Calculated properties

## CaO$_{6}$SrTi$_{2}$ (space group I-42m), (100) facet, 10.9 Å film
MACE-MPA-0 (machine-learned potential) results
γ$_{surf}$: 0.8 J m⁻²

## TaNbAs4 (space group Cm), (010) surface, 10.1 Å film
DFT (LDA) results
remark: doubtful: it includes the strain energy of another functional's geometry
γ$_{surf}$: 1.9 J m⁻²

## AuLi$_{2}$NiO$_{4}$ (space group I-4m2), (100) facet, 4.3 Å film
PW91 results
γ$_{surf}$: 0.5 J m⁻²

## PtNiSi2 (space group Pmn21), (010) surface, 10.7 Å film
DFT-PBE results
γ$_{surf}$: 1.8 J m⁻²

## AlN (space group F-43m), (110) surface, 12.4 Å film
DFT-PBEsol results
γ$_{surf}$: 2.4 J m⁻²

## AlAs$_{2}$Ga (space group Pmc2$_{1}$), (010) facet, 6.9 Å film
PBEsol+D3(BJ) results
remark: doubtful: it includes the strain energy of another functional's geometry
γ$_{surf}$: 1.0 J m⁻²

## Ni$_{3}$Ta (space group Pmmn), (100) facet, 6.4 Å film
DFT-r2SCAN results
remark: doubtful: it includes the strain energy of another functional's geometry
γ$_{surf}$: 2.5 J m⁻²

## B19 PtTi (space group Pmma), (001) facet, 4.8 Å film
DFT-PBEsol results
γ$_{surf}$: 1.9 J m⁻²

## TiPtSi (space group Pnma), (001) surface, 7.4 Å film
PW91 results
remark: doubtful: it includes the strain energy of another functional's geometry
γ$_{surf}$: 2.3 J m⁻²

## Li$_{2}$O$_{3}$Si (space group Cmc2$_{1}$), (110) facet, 4.6 Å film
PBE+D3(BJ) results
remark: doubtful: it includes the strain energy of another functional's geometry
γ$_{surf}$: 1.8 J m⁻²

## C$_{2}$GeSi$_{3}$ (space group Cc), (010) facet, 5.1 Å film
DFT-PBEsol results
γ$_{surf}$: 1.6 J m⁻²

## SrSnP (space group P4/nmm), (100) surface, 8.6 Å film
DFT-PBEsol results
γ$_{surf}$: 0.8 J m⁻²

## MoSi$_{6}$W$_{2}$ (space group C222), (001) facet, 19.9 Å film
DFT-PBEsol results
remark: doubtful: it includes the strain energy of another functional's geometry
γ$_{surf}$: 2.3 J m⁻²

## Cu$_{3}$Ni$_{2}$ (space group Immm), (001) facet, 6.2 Å film
optB88-vdW results
remark: doubtful: it includes the strain energy of another functional's geometry
γ$_{surf}$: 1.8 J m⁻²

## VCo2Si (space group Fm-3m), (110) surface, 8.0 Å film
SevenNet-0 (machine-learned potential) results
γ$_{surf}$: 1.4 J m⁻²

## TeSe (space group C2), (100) surface, 16.7 Å film
DFT-PBE results
remark: doubtful: it includes the strain energy of another functional's geometry
γ$_{surf}$: 0.6 J m⁻²

## MoRu (space group P-6m2), (11-20) facet, 9.6 Å film
DFT-PBE results
remark: doubtful: it includes the strain energy of another functional's geometry
γ$_{surf}$: 2.6 J m⁻²

## NbO$_{4}$V (space group I-4m2), (100) facet, 3.9 Å film
PET-OMat-S (machine-learned potential) results
γ$_{surf}$: 0.6 J m⁻²

## CuNi (space group P-6m2), (11-20) facet, 7.4 Å film
DFT-PBEsol results
γ$_{surf}$: 2.4 J m⁻²

## NbO$_{4}$Y (space group P2/c), (001) facet, 5.3 Å film
MACE-MPA-0 (machine-learned potential) results
γ$_{surf}$: 0.7 J m⁻²

## AlCu (space group R-3m), (10-10) facet, 6.4 Å film
DFT-PBE results
remark: doubtful: it includes the strain energy of another functional's geometry
γ$_{surf}$: 1.0 J m⁻²

## GaAlNAs (space group P3m1), (11-20) surface, 5.4 Å film
DFT-PBEsol results
remark: doubtful: it includes the strain energy of another functional's geometry
γ$_{surf}$: 0.5 J m⁻²

## SSn (space group Pnma), (110) facet, 9.4 Å film
PET-OMAD-S (machine-learned potential) results
γ$_{surf}$: 0.5 J m⁻²

## Ge$_{4}$Si$_{2}$Ta$_{3}$ (space group C222), (001) facet, 6.7 Å film
DFT-PBE results
remark: doubtful: it includes the strain energy of another functional's geometry
γ$_{surf}$: 1.7 J m⁻²